Calculated properties

crystal; space group; method; density of states within about 0.4 eV of the Fermi energy [states/eV per atom]; VRH shear modulus G [GPa]; isotropic Young's modulus in the Voigt–Reuss–Hill (VRH) scheme [GPa]; highest phonon frequency at q = 0 for the cell used in the calculation [cm⁻¹]; mixing energy relative to Si₅C and Ge₅C in the Imm2 structure [meV atom⁻¹]; Voigt-Reuss-Hill Poisson ratio ν_VRH
Si₂Ge₃C; #44; PBEsol; 0.063; 69.27; 168.8; 644.2; 71.91; 0.218